First-principles data

Calculations on a regular Si-Si bond near the interface of SiO2 on Si(001) (model 2) (1.9 Å into the Si from interface 1) with HSE06 (remark: one site in one model; one charge is only metastable; this method missed its lab check) yield a thermodynamic transition level ε(+2/+1) relative to the Si valence band maximum of -0.16 eV, a thermodynamic transition level ε(+2/0) relative to the Si valence band maximum of -0.75 eV and a thermodynamic transition level ε(+1/0) relative to the Si valence band maximum of -1.34 eV.
With harmonic transition-state theory on RPBE//rev-vdW-DF2, we obtain for the surface reaction CCHCH2CC_ads → CCH2CHC_ads + C_ads over Ir(111) a base-10 logarithm of the forward reaction rate constant in s⁻¹ at 200 °C of 0.0, a base-10 logarithm of the forward reaction rate constant in s⁻¹ at 300 °C of 2.2, a base-10 logarithm of the forward reaction rate constant in s⁻¹ at 400 °C of 3.8 and a log10 of the reverse reaction rate per site in s⁻¹ at unit coverages and 300 °C of 0.1.